Calculated properties

| formula | system | theory | remark | result |
|---|---|---|---|---|
| gas-phase reaction Hf(CH3O)3Cp + SiF(OH)(OSiH3)2 → Hf(OSiF(OSiH3)2)(CH3O)3 + CpH | second reactant: a molecular model of a silanol beside a fluoride; surface modeled: silica | transition-state theory with Eckart tunneling on PBE0-D3(BJ)//ωB97X-D3(BJ) | not checked against measurements | log10 of the rate constant in cm³ molecule⁻¹ s⁻¹ (100 °C, high-pressure limit) -21.4; log10 of the rate constant in cm³ molecule⁻¹ s⁻¹ (200 °C, high-pressure limit) -20.9; log10 of the rate constant in cm³ molecule⁻¹ s⁻¹ (300 °C, high-pressure limit) -20.4; log10 of the rate constant in cm³ molecule⁻¹ s⁻¹ (400 °C, high-pressure limit) -20.1 |
| the gas-phase abstraction RhCl3 + CH3 → RhCl2 + CH3Cl | - | transition-state theory with Eckart tunneling on r2SCAN-D4//ωB97X-D3(BJ) | not checked against measurements; in ωB97M-V at 300 °C it's limited by collisions, so only an upper bound; a ground state's spin is unsure; needs a change of spin, so may be far slower; overstated, as the saddle lies below the reactants | log10 of the rate constant in cm³ molecule⁻¹ s⁻¹ (100 °C, doublet path, high-pressure limit) -9.2; log10 of the rate constant in cm³ molecule⁻¹ s⁻¹ (200 °C, doublet path, high-pressure limit) -9.2; log10 of the rate constant in cm³ molecule⁻¹ s⁻¹ (300 °C, doublet path, high-pressure limit) -9.1; log10 of the rate constant in cm³ molecule⁻¹ s⁻¹ (400 °C, doublet path, high-pressure limit) -9.1 |
| the gas-phase oxidative addition Ru(CO)4 + CH3OH → RuH(CH3O)(CO)4 | - | transition-state theory with Eckart tunneling on PBE0-D3(BJ)//ωB97X-D3(BJ) | the same calculation in ωB97M-V missed its lab check on rates; may be far slower at low pressure | log10 of the rate constant in cm³ molecule⁻¹ s⁻¹ (100 °C, high-pressure limit) -24.7; log10 of the rate constant in cm³ molecule⁻¹ s⁻¹ (200 °C, high-pressure limit) -22.6; log10 of the rate constant in cm³ molecule⁻¹ s⁻¹ (300 °C, high-pressure limit) -21.2; log10 of the rate constant in cm³ molecule⁻¹ s⁻¹ (400 °C, high-pressure limit) -20.2 |
| gas-phase abstraction Rh(acac)(cod) + OH → Rh(cyclo[CH2CH2CHCHCH2CHCHCH])(acac) + H2O | acac: acetylacetonate, cod: 1,5-cyclooctadiene | transition-state theory with Eckart tunneling on PBE0-D3(BJ)//ωB97X-D3(BJ) | not checked against measurements; overstated, as the saddle lies below the reactants | log10 of the rate constant in cm³ molecule⁻¹ s⁻¹ (100 °C, high-pressure limit) -9.7; log10 of the rate constant in cm³ molecule⁻¹ s⁻¹ (200 °C, high-pressure limit) -10.4; log10 of the rate constant in cm³ molecule⁻¹ s⁻¹ (300 °C, high-pressure limit) -10.8; log10 of the rate constant in cm³ molecule⁻¹ s⁻¹ (400 °C, high-pressure limit) -11.1 |
| gas-phase oxidative addition Ir(EtCp) + H2O → IrH(EtCp)(OH) | - | transition-state theory with Eckart tunneling on PBE0-D3(BJ)//ωB97X-D3(BJ) | the same calculation in ωB97M-V missed its lab check on rates; needs a change of spin, so may be far slower; overstated, as the saddle lies below the reactants; may be far slower at low pressure; strong spin-orbit coupling is left out | log10 of the rate constant in cm³ molecule⁻¹ s⁻¹ (100 °C, singlet path, high-pressure limit) -9.3; log10 of the rate constant in cm³ molecule⁻¹ s⁻¹ (200 °C, singlet path, high-pressure limit) -9.2; log10 of the rate constant in cm³ molecule⁻¹ s⁻¹ (300 °C, singlet path, high-pressure limit) -9.5; log10 of the rate constant in cm³ molecule⁻¹ s⁻¹ (400 °C, singlet path, high-pressure limit) -9.9 |
| gas-phase reaction SiCl(CH3)3 + Si(NH2)(OSiH3)3 → Si(CH3)3(NH2) + SiCl(OSiH3)3 | second reactant: a molecular model of an amino group on oxide; surface modeled: silicon oxynitride | transition-state theory with Eckart tunneling on r2SCAN-D4//ωB97X-D3(BJ) | not checked against measurements | log10 of the rate constant in cm³ molecule⁻¹ s⁻¹ (100 °C, high-pressure limit) -29.5; log10 of the rate constant in cm³ molecule⁻¹ s⁻¹ (200 °C, high-pressure limit) -27.0; log10 of the rate constant in cm³ molecule⁻¹ s⁻¹ (300 °C, high-pressure limit) -25.3; log10 of the rate constant in cm³ molecule⁻¹ s⁻¹ (400 °C, high-pressure limit) -24.2 |
| homogeneous gas reaction RuO4 + H2O → RuO3(OH)2 (addition route) | - | transition-state theory with Eckart tunneling on PBE0-D3(BJ)//ωB97X-D3(BJ) | not checked against measurements; may be far slower at low pressure | log10 of the rate constant in cm³ molecule⁻¹ s⁻¹ (100 °C, high-pressure limit) -30.3; log10 of the rate constant in cm³ molecule⁻¹ s⁻¹ (200 °C, high-pressure limit) -26.6; log10 of the rate constant in cm³ molecule⁻¹ s⁻¹ (300 °C, high-pressure limit) -24.1; log10 of the rate constant in cm³ molecule⁻¹ s⁻¹ (400 °C, high-pressure limit) -22.4 |
| gas-phase reaction MoOCl4 + SiH(OSiH3)3 → MoH(OSi(OSiH3)3)Cl4 | second reactant: a molecular model of a hydride; surface modeled: silica | transition-state theory with Eckart tunneling on r2SCAN-D4//ωB97X-D3(BJ) | not checked against measurements | log10 of the rate constant in cm³ molecule⁻¹ s⁻¹ (100 °C, high-pressure limit) -29.0; log10 of the rate constant in cm³ molecule⁻¹ s⁻¹ (200 °C, high-pressure limit) -26.3; log10 of the rate constant in cm³ molecule⁻¹ s⁻¹ (300 °C, high-pressure limit) -24.5; log10 of the rate constant in cm³ molecule⁻¹ s⁻¹ (400 °C, high-pressure limit) -23.2 |